At the r²SCAN+rVV10 level, the reaction O-SiMe3* + H2O2 → O-SiMe2(OMe)* + H2O (oxidant's insertion; following O-H* + SiMe3(NMe2) → O-SiMe3* + HNMe2; the grafted Si is bonded to one O of the surface) on α-cristobalite SiO2(101) with 4.9 single silanols per nm² (1.63 nm² cell) shows a transition-state Bader charge of the reacting Si atom of 3.06 e, a transition-state Bader charge of the reacting C atom of -0.39 e and a transition-state Bader charge of the reacting H atom of 0.66 e.